Computed values

compound & space group & functional & result \\
\hline
monoclinic Cu2B2TeS3 & C2, #5 & the study of doping limits (r2SCAN, against HSE06's band edges) & n-type doping limit below the conduction band minimum 1.50 eV; VBM-referenced Fermi energy at the hole-doping limit -0.49 eV \\
rhombohedral AuInSe2 & R-3m, #166 & the study of doping limits (r2SCAN+rVV10, against HSE06's band edges) & n-type doping limit below the conduction band minimum 0.06 eV \\